When the half-reaction [CoF2(H2O)4]⁺(aq) + e⁻ → [CoF2(H2O)4](aq) is calculated with ωB97M-V/SMD//B3LYP-D4 with 12 explicit outer waters (remark: the method's mean absolute error on like measurements is 0.19 V), the standard half-cell reduction potential versus SHE is 1.68 V.